First-principles data

When H_i in low-density a-InGaZnO4 (ρ = 5.53 g/cm³) (q = +1, O–H group with O–In = 2.13, 2.13 Å and H···O = 2.37 Å to the next O) is calculated with r2SCAN (remark: a learned potential made the glass; this method's wavenumbers just missed their lab check), the O-H stretching vibration wavenumber without anharmonic correction is 3642 cm-1, the d_O-H is 0.972 Å and the Bader atomic charge of H is 0.60 e.

We ran r²SCAN-D4/SMD//B3LYP-D4 with no outer waters on the aqueous conversion of [TiF(H2O)5]³⁺ (octahedral, singlet) to [TiF(H2O)6]³⁺ (pentagonal bipyramidal, singlet) (balanced by liquid water) (remark: not checked against measurements) and found that its standard Gibbs free energy change at 25 °C is 3.5 kJ/mol.

When an O vacancy in amorphous Ga-Zn oxide (Ga:Zn = 1:1) (162-atom sample no. 4) is calculated with DD-PBE0 + transition-state theory with r²SCAN prefactors (remark: a learned potential made the glass; not checked against measurements; corrected for the glass's own relaxation), the log₁₀ D_eff (cm² s⁻¹) at 100 °C, accounting for trapping in charge state 0, with the Fermi level at the conduction-band minimum is -44.1, the log₁₀ D_eff (cm² s⁻¹) at 200 °C, accounting for trapping in charge state 0, with the Fermi level at the conduction-band minimum is -34.8, the log₁₀ D_eff (cm² s⁻¹) at 300 °C, accounting for trapping in charge state 0, with the Fermi level at the conduction-band minimum is -28.7 and the log₁₀ D_eff (cm² s⁻¹) at 400 °C, accounting for trapping in charge state 0, with the Fermi level at the conduction-band minimum is -24.5.

We ran r²SCAN+rVV10 on a C atom (in a molecule with no bond to the surface; bonded to N and 2 C; C-N 1.37 Å, C-C 1.40 to 1.41 Å) of intact adsorbed benzotriazole on a-SiO2 (4.1 OH/nm²) (adsorbed at a surface density of 0.69 × 10¹⁴ per cm²) (remark: one small patch, and a learned potential made the glass; the surface is metastable, as it has a lower form) and found that its vertical position with respect to the top non-H surface atom prior to adsorption is -0.2 Å.

We ran ωB97M-V//PBE0-D3(BJ) on the gas-phase reaction GeCl(NMe2)3 → Ge(NMe2)3 + Cl and found that its enthalpy of bond dissociation at 298 K is 414.9 kJ/mol, its reaction free energy at 298 K and 1 bar is 376 kJ/mol, its reaction free energy at 500 K and 1 bar is 348 kJ/mol and its reaction free energy at 700 K and 1 bar is 320 kJ/mol.

When a molybdenum interstitial defect (Mo_i) in baddeleyite-type hafnia (charge -1, spin 1/2, about C1 symmetry, nucleus: Hf with 7 O at 2.12 to 2.27 Å and 1 Mo at 2.53 Å, 2.53 Å from the atom with the most spin) is calculated with PBEsol on HSE06 geometries (remark: hardly checked against measurements for such a metal; the isotropic part lacks core polarization), the isotropic hyperfine coupling constant of ¹⁷⁷Hf is 6.95 MHz and the axial hyperfine constant b of hafnium-177 with A∥ = a + 2b is -0.61 MHz.

We ran HSE06 on a regular Si-Si bond + O near the SiO2/Si(001) interface (model 3) (in the silicon, 1.6 Å away from interface 1) (remark: one site in one model; shallow levels aren't counted) and found that its stable charge q for E_V ≤ E_F ≤ E_C of Si is 0.00 e.

When dissociation of adsorbed SiCH3 into adsorbed CH3 and an adsorbed Si atom on Si-terminated NiSi2(111) is calculated with harmonic transition-state theory on rev-vdW-DF2 (remark: this method missed its lab check on barriers), the log10 of the forward rate constant in s⁻¹ at 200 °C is 2.5, the log10 of the forward rate constant in s⁻¹ at 300 °C is 4.3, the log10 of the forward rate constant in s⁻¹ at 400 °C is 5.5 and the 300 °C reverse rate constant per site at unit coverages, log10(k/s⁻¹) is 0.4.

We ran LAK on CaPtSn [Pnma] (relaxed using the r2SCAN functional, b the shortest axis and c the longest) and found that its ballistic conductance per unit area across the (001) plane is 0.381 ×10¹⁵ S/m², its ballistic conductance per unit area across the (100) plane is 0.267 ×10¹⁵ S/m², its ballistic conductance per unit area across the (010) plane is 0.411 ×10¹⁵ S/m², its ballistic conductance per unit area across the (110) plane is 0.375 ×10¹⁵ S/m², its ballistic conductance per unit area across the (101) plane is 0.348 ×10¹⁵ S/m² and its ballistic conductance per unit area across the (011) plane is 0.425 ×10¹⁵ S/m².

We ran LAK + Boltzmann transport with a constant mean free path on Ir5Sn7 [I4mm] (r2SCAN structure) (remark: the same calculation in r2SCAN missed its lab check) and found that its weak-field ordinary Hall coefficient at 295 K with the magnetic field along the a axis is 15.1 ×10⁻¹⁰ m³/C, its low-field ordinary R_H (295 K, H ∥ c) is 12.2 ×10⁻¹⁰ m³/C and its ordinary ⟨R_H⟩ (295 K, B → 0, orientation average) is 14.1 ×10⁻¹⁰ m³/C.

When C interstitial at the Σ5 (310)[001] symmetric tilt grain boundary in CsCl-type NiAl (1 solute atom per 0.78 nm²) is calculated with RPBE (remark: not checked against measurements), the free-surface minus interface segregation energy per solute atom (Rice-Wang, negative = embrittling), with the most stable site on either fracture surface is -0.63 eV.

We ran LC-ωPBE-D3(BJ)/SMD//B3LYP-D4 on Y–O bond cleavage by F⁻ in the yttrium silicate cluster model Y(OH)2(H2O)-OSi(OH)3 in aqueous solution (with 3 extra explicit water molecules and 1 M etchant, route where the new group first attaches to the metal) (remark: this method missed its lab check; includes the metal's uptake of water; the metal may hold too few waters; forms with a further bridge, which can be much lower, were left out) and found that its free energy of the pre-reaction complex with respect to the isolated reactants at 25 °C is -29.2 kJ/mol, its Gibbs free energy change at 25 °C from the separated reactants to transition state 1 (Y-F bond-forming step) is -0.6 kJ/mol, its free-energy difference at 25 °C (first intermediate, with the bond intact and a non-water entering group attached to the metal, minus separated reactants) is -45.4 kJ/mol, its TS2 free energy vs. free reactants (2 H transfers, 25 °C) is -25.2 kJ/mol, its relative free energy of the bond-intact second intermediate bearing a new non-aqua ligand on the metal (25 °C, sum of isolated reactants set to zero) is -23.6 kJ/mol and its ΔG of the product complex vs. separated reactants (25 °C) is -9.3 kJ/mol.

When As on In's site in free-standing monolayer InSe is calculated with HSE06 (remark: a lower bound, as the guest's own compounds aren't counted; not checked against measurements), the uncharged-defect formation energy (In-rich, μ_As from solid As) is 2.26 eV and the uncharged-defect formation energy (Se-rich, μ_As from solid As) is 0.97 eV.

We ran B2GP-PLYP-D3(BJ)//ωB97X-D3(BJ) on the gas-phase reaction e + InCl2(NSi2H6) → InCl(NSi2H6) + Cl⁺ + 2e (remark: not checked against measurements) and found that its reaction threshold energy from thermochemistry at 0 K is 16.63 eV.

We ran LAK on r²SCAN geometries on a Zn atom (bonded to 4 O at 1.92 to 2.06 Å) in a-In-Zn-O (cation ratio In:Zn = 1:3) (no defects, quench #1) (remark: such values missed their lab check; a learned potential made the glass) and found that its ⁶⁷Zn C_Q is 14.7 MHz.

When a vacancy of O in alpha-Al2O3 [R-3c] (charge 0, atom: O with 4 Al at 1.86 to 1.96 Å, 2.5 Å from the defect) is calculated with PBEsol ΔSCF on r²SCAN geometries (remark: such values missed their lab check), the O 1s core-electron binding energy shift (ΔCEBE) relative to the pristine lattice is -0.02 eV.

When an O atom (neighbours Ga at 1.81 Å (which has 4 O), Ga at 1.83 Å (4 O), In at 2.19 Å (6 O); 1.63 Å from the defect) at an O vacancy (charge +2; the missing O was bonded to 1 In and 3 Ga; nearest metals In at 2.0 Å, Ga at 2.3 Å, Ga at 2.5 Å, Ga at 2.6 Å and Ga at 2.9 Å) in amorphous In-Ga oxide (In:Ga = 1:1) is calculated with LAK ΔSCF on r²SCAN geometries (remark: not checked against measurements; a learned potential made the glass; without the cell's charged background, about 0.2 eV higher per unit of positive charge), the O 1s XPS binding energy shift vs. the mean over O atoms in the defect-free film is 0.49 eV.

We ran HSE06 on fluorite-type PtAl2 [Fm-3m] (remark: not checked against measurements) and found that its ballistic conductance per unit area across the (001) plane is 0.932 ×10¹⁵ S/m², its ballistic conductance per unit area across the (110) plane is 0.902 ×10¹⁵ S/m², its ballistic conductance per unit area across the (111) plane is 0.935 ×10¹⁵ S/m² and its ⟨G/A⟩ in the ballistic limit, averaged over all plane normals is 0.922 ×10¹⁵ S/m².

We ran rev-vdW-DF2 on adsorbed CH3CHCH3 on W(110) and found that its d(C_ads–W_surf), shortest is 2.30 Å, its d(H_ads–W_surf), shortest is 2.02 Å, its r_max(C–C), adsorbate-internal bonds is 1.54 Å and its C–H bond length in the adsorbate is 1.16 Å.

When the reaction Sb (adatom) + Ge (top layer) → Sb (top layer) + Ge (adatom) (an adatom's exchange into the top layer) on 2×1-reconstructed clean Ge(001) (2.56 nm² supercell) is calculated with HSE06-D3(BJ)//r²SCAN+rVV10 (remark: not checked against measurements), the E_rxn is -0.27 eV.

We ran r²SCAN on HSE06 geometries on P on O's site in MgO [Fm-3m] (charge +1, spin 1, about D3d symmetry, nucleus: Mg with 5 O at 1.93 to 2.15 Å and 1 P at 2.35 Å, 2.35 Å from the atom with the most spin, mean of 6 alike) (remark: the isotropic part lacks core polarization) and found that its isotropic part of the ²⁵Mg hyperfine tensor is -1.37 MHz and its magnesium-25 anisotropic HFCC b defined by A∥ = a_iso + 2b is -0.74 MHz.

We ran transition-state theory on optB88-vdW//r²SCAN+rVV10 on H2O adsorbed on a full inhibitor layer of butanethiol (bound by BuSH + OH* → C4H9S* + H2O; 3.1 per nm²) on a-Ta2O5 (4.7 OH/nm²) (surface cell area 1.27 nm²) (remark: r2SCAN+rVV10 missed its lab check on layers' densities and losses; one patch of a glass that a learned potential made; the slab has a lower form) and found that its Arrhenius E_des for intact molecular desorption at 250 °C is 0.74 eV, its log10 k_des (k_des in s⁻¹) for desorption of the intact molecule at 150 °C is 7.8, its log10 k_des (k_des in s⁻¹) for desorption of the intact molecule at 250 °C is 9.5, its log10 k_des (k_des in s⁻¹) for desorption of the intact molecule at 350 °C is 10.7 and its log10 k_des (k_des in s⁻¹) for desorption of the intact molecule at 450 °C is 11.5.

When a free-standing 0.65 nm diameter [100] nanowire of Ir [Fm-3m] (9 atoms per repeat, 300 K, current along the wire) is calculated with PBEsol + non-self-consistent spin-orbit coupling on rescaled r²SCAN geometries (remark: not checked against measurements; functionals differ widely on its moments; its moments gain little, and may vanish with more k-points), the ballistic conductance at -0.2 eV relative to the Fermi level is 4.57 G₀, the ballistic conductance at -0.1 eV relative to the Fermi level is 5.27 G₀, the ballistic conductance at +0.1 eV relative to the Fermi level is 5.13 G₀ and the ballistic conductance at +0.2 eV relative to the Fermi level is 4.84 G₀.

When the gas-phase dissociative electron attachment e⁻ + AlCl(OtBu) → Al(OtBu) + Cl⁻ is calculated with CCSD(T)//ωB97X-D3(BJ) (remark: not checked against measurements), the reaction threshold energy from thermochemistry at 0 K is -0.58 eV.

We ran RPBE on PBEsol geometries on Co on Rh's site at the 1/2⟨110⟩ edge dislocation in Rh [Fm-3m] (Burgers vector 1/2⟨110⟩, line along ⟨112⟩, glide plane (111), one defect per 9.3 Å of line) (remark: the same calculation in r2SCAN missed its lab check in other metals) and found that its E_b to the dislocation, positive if attractive is 0.25 eV.

When an In atom (bonded to 5 O; to 6 O without the defect; 2.07 Å from the defect) at an O vacancy (charge +2; the missing O was bonded to 4 In; nearest metals In at 2.0 Å, In at 2.1 Å, In at 2.3 Å, In at 2.6 Å and In at 3.4 Å) in amorphous In-Zn oxide (In:Zn = 2:1) is calculated with r2SCAN (remark: such values missed their lab check, which had only other elements; a learned potential made the glass), the indium-115 quadrupolar coupling C_Q is -311 MHz and the quadrupolar asymmetry parameter η_Q is 0.41.

When a C atom (in C8H10O2Ru; bonded to O and Ru, and to 3 Ru of the surface; one of 2 alike) of the adsorbed product of the step Ru(dmbd)(CO)3 → Ru(dmbd)(CO)2* + CO* (dmbd = 2,3-dimethylbutadiene) on bare Ru(0001) (coverage 0.99 per nm²) is calculated with r²SCAN ΔSCF on r²SCAN+rVV10 geometries (remark: its lab check passed, but had no case like this; the product may have lower forms), the C 1s XPS peak position on a Fermi-referenced binding-energy scale calibrated with one measured line is 285.18 eV.

When the gas-phase abstraction reaction of H atoms with Hf(CH3O)4 to give Hf(CH3O)3(HCHO) and H2 is calculated with transition-state theory with Eckart tunneling on r²SCAN-D4//ωB97X-D3(BJ) (remark: not checked against measurements), the log10 of the high-pressure-limit rate constant (cm³ molecule⁻¹ s⁻¹) at 100 °C is -9.0, the log10 of the high-pressure-limit rate constant (cm³ molecule⁻¹ s⁻¹) at 200 °C is -9.0, the log10 of the high-pressure-limit rate constant (cm³ molecule⁻¹ s⁻¹) at 300 °C is -9.0 and the log10 of the high-pressure-limit rate constant (cm³ molecule⁻¹ s⁻¹) at 400 °C is -9.0.

We ran HSE06-D3(BJ)//r²SCAN+rVV10 on the reaction O-H* + SiH3(NiPr2) → O-SiH3* + HNiPr2 (first ligand exchange) on (OH + H)/Si(100)-(2×1) at one pair per dimer with all OH along the same edge of the row (cell area 1.18 nm²) (remark: not checked against measurements) and found that its energy of adsorption of the unreacted species (exothermic taken as negative) is -0.73 eV, its ΔE_rxn (separated reactants → separated products) is -0.78 eV, its reaction energy ΔE from non-interacting reactants to adsorbed products, desorption not included is -1.17 eV and its energy of desorption of the volatile reaction product is 0.39 eV.

When gaseous MoO2(OH)⁻ (singlet, anion of: hydroxodioxomolybdenum) is calculated with r²SCAN-D4//ωB97X-D3(BJ), the singlet-to-triplet electronic energy change is 0.14 eV.

We ran ωB97M-V/SMD//B3LYP-D4 with no outer waters on the aqueous species Ru(C2H3N)(H2O)5³⁺ (octahedral, doublet, ligand bound by 1 N; ligand, in any protonation state: acetonitrile) and found that its HOMO energy level (E_HOMO) is -10.745 eV, its LUMO eigenvalue (state may have diffuse character) is -1.981 eV, its ΔE_solv (continuum model) is -1827.1 kJ/mol and its total dipole moment (COM origin) is 3.06 D.

We ran PBE0-D3(BJ)/SMD//B3LYP-D4 with no outer waters on the aqueous conversion of [Cu(C6H4O2)(H2O)2] (distorted tetrahedral, doublet, ligand bound by 2 phenolic O) to [Cu(C6H4O2)(H2O)] (T-shaped, doublet, ligand bound by 2 phenolic O) (balanced by liquid water; ligand, in any protonation state: catecholate) (remark: not checked against measurements; a ligand is largely a radical, so the oxidation state is only formal) and found that its standard Gibbs free energy change at 25 °C is -6.1 kJ/mol.